{"compound": "the reaction cyclo[C(CH3)(NCH3)N(CH3)SiH2]* → SiH2C(CH3)(NCH3)2* on Ni/Si-terminated NiSi(010) (axes b < a < c)", "method": "harmonic transition-state theory on r2SCAN+rVV10//rev-vdW-DF2", "remark": "the same calculation in rev-vdW-DF2 missed its lab check on barriers; a bond is so stretched that an adsorbate may be little more than its pieces; the barrier may be far too high, as the path may not begin at the reactant's lowest pose; only an estimate, as no saddle converged", "log10 of the rate constant of the forward reaction in s⁻¹ at 200 °C": 10.8, "log10 of the rate constant of the forward reaction in s⁻¹ at 300 °C": 11.2, "log10 of the rate constant of the forward reaction in s⁻¹ at 400 °C": 11.5}